{"compound": "crystalline Pd/amorphous HfO2 interface", "method": "r²SCAN", "remark": "a learned potential made the glass; this method failed its lab check", "Φm,eff [eV]": 5.074}
{"compound": "crystalline NbVN2/amorphous HfSiO4 interface, with 4.5 interfacial O atoms per nm²", "method": "r²SCAN", "remark": "a learned potential made the glass; this method failed its lab check", "Φm,eff [eV]": 5.679}
{"compound": "largely disordered LuNb/amorphous Al2O3 interface, with 4.5 interfacial O atoms per nm²", "method": "r²SCAN", "remark": "a learned potential made the glass; this method failed its lab check", "Φm,eff [eV]": 3.324}
{"compound": "crystalline Nb/amorphous HfO2 interface", "method": "r²SCAN", "remark": "a learned potential made the glass; this method failed its lab check", "Φm,eff [eV]": 3.741}
{"compound": "crystalline NbTiN2 on amorphous Al2O3 with 2 O/nm² between them", "method": "r²SCAN", "remark": "a learned potential made the glass; this method failed its lab check", "Φm,eff [eV]": 4.421}
{"compound": "Pb3Nb/amorphous HfO2 interface", "method": "r²SCAN", "remark": "a learned potential made the glass; this method failed a lab check: effective work function on HfO₂", "Φm,eff [eV]": 3.973}
{"compound": "crystalline HfN/amorphous HfSiO4 interface, with 7 interfacial O atoms per nm²", "method": "r²SCAN", "remark": "a learned potential made the glass; this method failed its lab check", "Φm,eff [eV]": 4.375}
{"compound": "crystalline HfAlC2/amorphous Al2O3 interface, with 7 interfacial O atoms per nm²", "method": "r²SCAN", "remark": "a learned potential made the glass; this method failed its lab check", "Φm,eff [eV]": 5.135}
{"compound": "Sc3Nb/amorphous ZrO2 interface", "method": "r²SCAN", "remark": "a learned potential made the glass; this method failed a lab check: effective work function on HfO₂", "Φm,eff [eV]": 3.609}
{"compound": "crystalline W3Ag/amorphous HfO2 interface, with 7 interfacial O atoms per nm²", "method": "r²SCAN", "remark": "a learned potential made the glass; this method failed its lab check", "Φm,eff [eV]": 4.659}
{"compound": "Hf3Fe/amorphous ZrO2 interface", "method": "r²SCAN", "remark": "a learned potential made the glass; this method failed a lab check: effective work function on HfO₂", "Φm,eff [eV]": 3.673}
{"compound": "crystalline Zr3NbN4 on amorphous HfO2", "method": "r²SCAN", "remark": "a learned potential made the glass; this method failed its lab check", "Φm,eff [eV]": 3.360}